Calculated properties

According to HSE06 hybrid DFT, H interstitial in amorphous InGaZnO4 (cooling rate 270 K/ps) (average of 3 sites, each coordinated by 1 Ga) (remark: a learned potential made the glass; not checked against measurements; in r2SCAN it would probably ionise first at some sites) has a lowest single-hop barrier (charge -1, H moves among the metals) of 0.69 eV.